Computed values

Compound & Space group & Case & Method & Remark & Result \\
\hline
ordered Hf$_{0.5}$Zr$_{0.5}$O$_{2}$(010) slab & P2$_{1}$/m, no. 11 & 7.2-Å-thick slab & HSE06@PBE & - & calculated minimum vertical band gap 5.575 eV \\
PbSnSSe(11$\bar{2}$0) slab & R3m, no. 160 & 6.4-Å-thick slab & HSE03 & - & electron affinity (EA) 3.88 eV \\
ZnCl$_{2}$(110) slab & I$\bar{4}$2d, no. 122 & 9.7-Å-thick slab & GGA-PBEsol & - & electron affinity (EA) 3.90 eV \\
Pd$_{4}$As$_{3}$PBr$_{4}$ & P1, no. 1 & - & GGA-PBE & doubtful: the cell and its end members may not have kept one structure & excess enthalpy over a mechanical mixture of P212121 PdPBr and P212121 PdAsBr -7.599 meV/atom \\